With r²SCAN, we obtain for the (0001) surface of EuHg3 (P63/mmc) (10.1 Å film) (remark: not the ground state) a density of states within about 0.2 eV of the Fermi level of 0.760 states/eV per atom, a spin polarisation near the Fermi level of 20.50 % and a largest spin moment on one atom of 7.012 μB. With r²SCAN, we obtain for Os<sub>6</sub>TiTa<sub>2</sub>Mg<sub>3</sub> (Cmmm, no. 65) a density of states within about 0.4 eV of the Fermi level of 0.707 states/eV per atom, a shear modulus (Hill average) of 99.05 GPa, a Young's modulus (Hill average) of 255.8 GPa, an energy of mixing from MgTaOs2 and MgTiOs2 in the P4/mmm structure of -4.102 meV/atom, a Poisson's ratio (Hill average) of 0.291 and a longitudinal speed of sound in a polycrystal of 4.774 km/s. With LDA, we obtain for the (110) surface of RuIr2Co (P4/mmm) (7.5 Å film) a density of states within about 0.2 eV of the Fermi level of 1.380 states/eV per atom, a spin polarisation near the Fermi level of -10.65 % and a largest spin moment on one atom of 1.135 μB. With rev-vdW-DF2, we obtain for PbHf<sub>2</sub>C(11-20) (P6<sub>3</sub>/mmc, no. 194) (8.3 Å film) a density of states within about 0.2 eV of the Fermi level of 0.476 states/eV per atom.